First-principles data

3C-carborundum in F-43m, No. 216 by LDA → Poisson's ratio ν_H in the Hill approximation 0.161, empirically estimated Vickers hardness 30.30 GPa, longitudinal wave velocity of the polycrystalline aggregate 12.26 km/s, transverse elastic wave velocity in the polycrystal 7.792 km/s, elastic Debye temperature θ_D 1181 K; vs experimental value: Poisson's ratio 0.17 (β), microindentation hardness 25.5 GPa (β), longitudinal speed of sound 11.2 km/s (cubic), Debye temperature 1200 K (3C, 300 K); SiC (phase not stated): transverse speed of sound 7.3 km/s